Simulation summary

## CaPb2As2 (space group R-3m)
r2SCAN+rVV10 results
imaginary dielectric function ε2 (interband only) at 3 eV: 26
imaginary dielectric function ε2 (interband only) at 5 eV: 6.3

## Ga2Pd4MgSc (space group R-3m, No. 166)
DFT-r2SCAN results
bulk elastic modulus: 137 GPa

## C8H13NO7 (space group P-1, No. 2)
r2SCAN+rVV10 results
electron occupation of the 2p subshell per nitrogen atom: 3.9
band center ε_2p − E_VBM of occupied N states: -6.90 eV

## Y4RuIn3 (space group P4/mmm)
DFT-r2SCAN results
electron occupation of the 5p subshell per indium atom: 2.2
centroid of the occupied In 5p PDOS (EF = 0): -2.14 eV

## K-type Eu2Si2O7
DFT-r2SCAN results
effective valence band density of states (300 K): 1.4e+20 cm⁻³
spacing between the uppermost valence band and the next one of like spin: 0.00 eV
depth of the opposite-spin valence-band top below the VBM: 0.24 eV

## InAuPtTe3 (space group Cmcm, No. 63)
r2SCAN+rVV10 results
formation energy from the elements: -0.3 eV per atom

## AgPd3Mg (space group C2/c, No. 15)
DFT-r2SCAN results
unscreened Drude plasma energy: 5.21 eV
minimum unscreened ħω_p over polarizations: 4.25 eV
plasmonic quality factor −ε1/ε2 at 633 nm: 0.37
solar-weighted absorptance of an optically thick sample: 37 %
VLT (10 nm film): 29 %
energy width ΔE of the hyperbolic window: 0.00 eV

## Sn3CaCs4Br12 (space group Im-3m, No. 229)
r2SCAN+rVV10 shifted to the HSE06 gap results
refractive index in the long-wavelength limit: 2.16
high-frequency relative permittivity: 4.68
refractive index at 589 nm: 2.67
direct absorption onset at α = 1 μm⁻¹: 1.95 eV
calculated absorption onset relative to the band gap: 0.02 eV
direct absorption onset at α = 10 μm⁻¹: 2.37 eV

## Ag2Zn2F7 (space group P-1)
r2SCAN shifted to the HSE06 gap results
refractive index at 589 nm in a direction 26° from the b axis: 1.10
RI at 589 nm (vibration direction 20° from a): 1.55
refractive index at 589 nm for light polarized nearly perpendicular to the ab plane: 1.71

## BaCuAsF (space group P4/nmm)
DFT-r2SCAN results
calculated band gap: 0.0 eV

## C4H12Cl3CuN2 (space group C2/c, No. 15)
r2SCAN+rVV10 shifted to the HSE06 gap results
refractive index in the long-wavelength limit: 1.68
high-frequency relative permittivity: 2.83
refractive index at 589 nm: 1.70
long-wavelength refractive-index anisotropy: 0.051
589 nm birefringence: 0.055
Abbe number: 49

## Sc2C (space group Pnnm, No. 58)
DFT-r2SCAN results
average Bader volume of Sc: 15.1 Å3
average Bader volume of C: 20.8 Å3

## Ni3PtSi2 (space group P4mm)
DFT-r2SCAN results
electron occupation of the 3d subshell per nickel atom: 8.9
centroid of the occupied Ni 3d PDOS (EF = 0): -2.61 eV
electron occupation of the 5d subshell per platinum atom: 9.0
centroid of the occupied Pt 5d PDOS (EF = 0): -4.74 eV
electron occupation of the 3p subshell per silicon atom: 3.0
centroid of the occupied Si 3p PDOS (EF = 0): -5.24 eV

## KNiGa2(PO4)3·2H2O (space group C2/c)
r2SCAN+U results
distance to the convex hull: 0.0 meV per atom
ρ: 3.28 g/cm3
measured: KNiGa2(PO4)3(H2O)2 (monoclinic): density = 3.286 g/cm³ (150 K, calculated from X-ray cell)

## Al2Au4Cu (space group R-3m, No. 166)
DFT-r2SCAN results
zz component of the Al electric-field-gradient tensor in its principal axis system: 0.16 ×10²¹ V/m²
η of the EFG at Al: 0.00
modulus of the aluminum nuclear quadrupole coupling e²Qq/h: 0.550 MHz
highest-frequency Al NQR line: 0.165 MHz

## K2PdO6H6 (space group R-3, No. 148)
DFT-r2SCAN results
electron occupation of the 1s subshell per hydrogen atom: 0.3
band center ε_1s − E_VBM of occupied H states: -5.55 eV